DFT results

## IGZO (No. 10), tin-on-gallium substitution complexed with a vacancy on the zinc sublattice (SnGa–VZn), Ga and Zn ordered in rows, charge 0, spin 1/2, about C1 symmetry, nucleus: In with 6 O at 2.13 to 2.21 Å, 2.2 Å from the atom with the most spin
r2SCAN on HSE06 geometries results
remark: this charge is never the stable one
quadrupole coupling eQVzz/h of ¹¹⁵In: 141 MHz
net spin on the atom (in its Voronoi cell): -0.006 electrons

## bixbyite indium oxide, interstitial fluorine complexed with interstitial fluorine (F_i–F_i), charge -1, spin 1/2, about C1 symmetry, nucleus: In with 6 O at 2.11 to 2.24 Å, 4.64 Å from the atom with the most spin
DD-PBE0 on HSE06 geometries results
remark: the sign means little, as η is near 1
quadrupole coupling eQVzz/h of ¹¹⁵In: -103 MHz